crystal, space group, case, experiment, functional, calculated energy band gap [eV]
YNiAl4Sn2, "R-3m, rhombohedral", on the lattice of YNiAl4Ge2, -, HSE06, 0.00
CaRhH6, R-3m, -, -, r²SCAN, 0.00
W3MnSe8, R-3m, -, -, HSE06, 0.00
BaYAlO4, Imma, -, -, PBE0, 4.51
ordered GaSe0.5S0.5, -, 2D sheet, -, HSE06@PBE, 3.07
YCu2O4, I41/a, -, -, PBEsol, 0.00
PtNi, "Pmmn, orthorhombic", -1% uniaxial strain along [001], "unstrained Pt0.5Ni0.5 (alloy, disordered fcc, Fm-3m): band gap 0 eV (a metal, no gap)", PBEsol, 0.00
Pd5Pt, P-62m, on the lattice of Pd5Ni, -, HSE06, 0.00
stannite-type CZGeSe, -, +1% biaxial strain in the (100) plane, unstrained Cu2ZnGeSe4 (phase not stated): band gap 1.6 eV (direct), HSE06, 0.83
ScNi2Si3, "I4/mmm, tetragonal", +2% uniaxial strain along [100], -, PBEsol, 0.00
Pb2SnZnTe4, "P4/mmm, tetragonal", at 8 GPa, -, TPSS, 0.00
NiSbSe4, "C2/m, monoclinic", at 2 GPa, -, PBEsol+DMFT, 0.00
C2H4N2Se2, P21/c, at 0.5 GPa, -, DD-r2SCANH, 3.46
Heusler MnCo2Si, -, +1.2% biaxial strain in the (001) plane, "unstrained MnCo2Si (full-Heusler, Fm-3m): band gap 0 eV (metallic, no gap)", HSE06, 0.00
C9H9ClO3, "P2_1, monoclinic", -, -, RS-DDH, 6.05
BiN2F5, "Immm, orthorhombic", -1.5% biaxial strain in the (100) plane, -, GW (G0W0@r2SCAN), 6.57